Calculated properties

## ordered Ba0.5Sr0.5I2 (#11)
HSEsol results
cell volume per atom: 44.6 Å^3/atom